[MACE-MPA-0 (machine-learned potential)] VMnIn (I4mm) (remark: without LO-TO splitting): highest zone-center phonon = 193 cm-1